Q: What does HISS give for V_O–2H complex near the interface of a-ZrO2 on a-Al2O3 (0.1 Å into the amorphous Al2O3 from interface 1) (remark: one site in one model; one charge is only metastable; the glass itself may hold the carrier; the same calculation in HSE06 missed its lab check)?
A: The (-1/-2) charge transition level above the VBM of amorphous ZrO2 is 5.91 eV.